a single Mo adatom on Ru(0001), with a quarter layer of O in hcp hollows (2×2), unreacted with the surface
functional: RPBE
remark: the same calculation in r2SCAN+rVV10 missed its lab check; rests on an intact structure that is metastable against reacting with the surface
energy released on adsorbing a free atom from vacuum (positive if exothermic): 3.39 eV

isolated Ir adatom on the bare TaC(100) surface, unreacted with the surface
functional: r2SCAN+rVV10
remark: this method missed its lab check
energy released on adsorbing a free atom from vacuum (positive if exothermic): 5.68 eV

Ta adatom on single-layer 1T-PtSe₂, including any reaction with the surface
functional: rev-vdW-DF2
remark: the same calculation in r2SCAN+rVV10 missed its lab check; an atom lies within the surface; it reacts with the surface, and a lower structure may well be missing
energy released on adsorbing a free atom from vacuum (positive if exothermic): 7.44 eV

single Ru adatom on Si(100)-(2×1), with one OH and one H on each dimer, and every OH on the same side of the row, including any reaction with the surface
functional: rev-vdW-DF2
remark: the same calculation in r2SCAN+rVV10 missed its lab check; an atom lies within the surface; it reacts with the surface, and a lower structure may well be missing
energy released on adsorbing a free atom from vacuum (positive if exothermic): 5.44 eV

a single Sb adatom on bare monoclinic HfO2(-111), unreacted with the surface
functional: HSE06+D3(BJ)//r2SCAN+rVV10
remark: the same calculation in r2SCAN+rVV10 missed its lab check
energy released on adsorbing a free atom from vacuum (positive if exothermic): 1.38 eV

single Sn adatom on α-cristobalite SiO2(101) with 4.9 F per nm², unreacted with the surface
functional: r2SCAN+rVV10
remark: this method missed its lab check
energy released on adsorbing a free atom from vacuum (positive if exothermic): 0.30 eV

a single Ir adatom on β-Si3N4(10-10) with 4.5 NH2 and 4.5 NH per nm², unreacted with the surface
functional: DFT (PBEsol)
remark: the same calculation in r2SCAN+rVV10 missed its lab check; an atom lies within the surface; rests on an intact structure that is metastable against reacting with the surface
energy released on adsorbing a free atom from vacuum (positive if exothermic): 3.45 eV

single W adatom on TiN(111), with a full layer of O in the places of the next N, and H on one O in three, unreacted with the surface
functional: r2SCAN+rVV10
remark: this method missed its lab check; rests on an intact structure that is metastable against reacting with the surface; an idealized termination
energy released on adsorbing a free atom from vacuum (positive if exothermic): 2.52 eV

isolated Cu adatom on the bare InP(110) surface, unreacted with the surface
functional: rev-vdW-DF2
remark: the same calculation in r2SCAN+rVV10 missed its lab check; an atom lies within the surface
energy released on adsorbing a free atom from vacuum (positive if exothermic): 2.30 eV

single Ta adatom on bare θ-TaN(0001), ending in Ta, unreacted with the surface
functional: r2SCAN+rVV10
remark: this method missed its lab check; the program warned about an electronic state; the slab's magnetism may be an artefact
energy released on adsorbing a free atom from vacuum (positive if exothermic): 7.05 eV

a single Mg adatom on monolayer WSe2, unreacted with the surface
functional: r2SCAN+rVV10
remark: this method missed its lab check
energy released on adsorbing a free atom from vacuum (positive if exothermic): 0.26 eV

adsorbed Pt monomer on the p(2×2) buckled-dimer phase of clean Ge(100), including any reaction with the surface
functional: DFT (PBEsol)
remark: the same calculation in r2SCAN+rVV10 missed its lab check; an atom lies within the surface; it reacts with the surface, and a lower structure may well be missing; the program warned about an electronic state
energy released on adsorbing a free atom from vacuum (positive if exothermic): 5.79 eV

single Rh adatom on a MoTe₂ monolayer, unreacted with the surface
functional: HSE06+D3(BJ)//r2SCAN+rVV10
remark: the same calculation in r2SCAN+rVV10 missed its lab check
energy released on adsorbing a free atom from vacuum (positive if exothermic): 2.88 eV

Bi_1 on Mo(110), unreacted with the surface
functional: DFT (PBEsol)
remark: the same calculation in r2SCAN+rVV10 missed its lab check
energy released on adsorbing a free atom from vacuum (positive if exothermic): 4.64 eV

single Ag adatom on a WS₂ monolayer, unreacted with the surface
functional: DFT (PBEsol)
remark: the same calculation in r2SCAN+rVV10 missed its lab check
energy released on adsorbing a free atom from vacuum (positive if exothermic): 0.67 eV

a single Mo adatom on bare AlN(10-10), unreacted with the surface
functional: DFT (PBEsol)
remark: the same calculation in r2SCAN+rVV10 missed its lab check
energy released on adsorbing a free atom from vacuum (positive if exothermic): 2.94 eV